Simulation summary

Compound  Space group  Case  Theory  Remark  Lowest optical phonon at the zone centre (negative if imaginary) [cm⁻¹]
Ag2ZnSiS4  I-4  +0.8% uniaxial strain along [110]  HSE06  -  36.91
Co<sub>3</sub>AsTe<sub>4</sub>  I-42m, tetragonal  -  r²SCAN  doubtful: the run may have ended in a false, metastable or unconverged electronic or spin state  -433.2